| Crystal | Case | Theory | Remark | Emission FWHM at 0 K for electron capture in charge state +6 [eV] |
|---|---|---|---|---|
| baddeleyite-type hafnia | Mo in an interstitial position, μ_tot(q = +6) = 0 μB, μ_tot(q = +5) = 1 μB | r2SCAN | an unsure charge correction; one charge would lose its carrier to a band; such values missed their lab check | 0.49 |